{"compound": "t-HfO2 (101) slab in vacuum (P42/nmc, 6 cation layers)", "system": "indexed on a 3.6 × 3.6 × 5.2 Å cell, 1×2 cell, bare, doped with 2 La for Hf and 1 O vacancy per 89 Å² cell, dopants in the second cation layer", "method": "r2SCAN+rVV10", "remark": "not checked against measurements; the doped film is only metastable", "solution energy (hexagonal La2O3 consumed, monoclinic HfO2 formed) [eV per La]": -0.433, "doping-induced shift of the dopant-side vacuum level relative to the far-side vacuum level [eV]": -0.10}
{"compound": "t-ZrO2 (101) slab in vacuum (P42/nmc, 6 cation layers)", "system": "3.6 × 3.6 × 5.2 Å cell setting, bare surfaces, 2 Zr replaced by La in the topmost cation layer and 1 O removed from the slab per 45 Å² cell", "method": "one-shot HSE06 on r2SCAN+rVV10 orbitals and geometries", "remark": "not checked against measurements", "solution energy (hexagonal La2O3 consumed, monoclinic ZrO2 formed) [eV per La]": -1.067}